Computed values

SrGaP in Pnma; SevenNet-l3i5 (machine-learned potential); bulk modulus: 46 GPa
Sc8Te7Se5 in P1; MACE-MPA-0 (machine-learned potential); bulk modulus: 34 GPa
MgZrSe<sub>2</sub> in P6<sub>3</sub>/mmc; PBEsol; bulk modulus: 90 GPa
MgHg2S3 in Cmc21; r²SCAN; bulk modulus: 59 GPa
Ba<sub>2</sub>ZnHg<sub>3</sub>Al<sub>2</sub>Ge<sub>2</sub> in C2; PET-OMat-S (machine-learned potential); bulk modulus: 42 GPa
CaLa<sub>2</sub>ZrO<sub>6</sub> in P2<sub>1</sub>/c; MACE-MPA-0 (machine-learned potential); bulk modulus: 127 GPa
BaPt<sub>2</sub>As<sub>2</sub> in I4/mmm; PBEsol; bulk modulus: 113 GPa
Zn<sub>2</sub>SnGeAs<sub>4</sub> in I-4; PBEsol; bulk modulus: 64 GPa
CoCu<sub>2</sub> in P2/m; MEAM (force field); bulk modulus: 165 GPa
In<sub>3</sub>Ga<sub>3</sub>N<sub>3</sub>PAs<sub>2</sub> in P1; PET-OMAD-S (machine-learned potential); bulk modulus: 87 GPa
Hf<sub>2</sub>Zr<sub>2</sub>GaSi in C2; PBEsol; bulk modulus: 130 GPa
aluminum vanadate (AlVO<sub>4</sub>) in F-43m; PBEsol; bulk modulus: 99 GPa
Hf<sub>6</sub>CuTe<sub>2</sub> in P-62m; MACE-MPA-0 (machine-learned potential); bulk modulus: 121 GPa
TaNi in P4/nmm; r²SCAN; bulk modulus: 227 GPa
ScCu4P2 in R-3m; MACE-MPA-0 (machine-learned potential); bulk modulus: 114 GPa
Ca2Pt3Cu in R-3m; PBEsol; bulk modulus: 133 GPa
Nb<sub>4</sub>NiPdS<sub>8</sub> in P-1; PBEsol; bulk modulus: 113 GPa
Ca<sub>6</sub>TaO<sub>8</sub> in Fm-3m; MACE-MPA-0 (machine-learned potential); bulk modulus: 84 GPa
Mg2Y3Au3In in Amm2; PBEsol; bulk modulus: 84 GPa
Na2LiRhH6 in Fm-3m; HSE06; bulk modulus: 43 GPa
BaSr<sub>2</sub>Zn in P4/mmm; MACE-MPA-0 (machine-learned potential); bulk modulus: 18 GPa
CsRhSe<sub>2</sub> in P-3m1; vdW-DF2; bulk modulus: 44 GPa
PtNiCu<sub>6</sub> in C2/m; MACE-MPA-0 (machine-learned potential); bulk modulus: 152 GPa
Sr2SCl2 in C2/m; HSE06+D3(BJ); bulk modulus: 27 GPa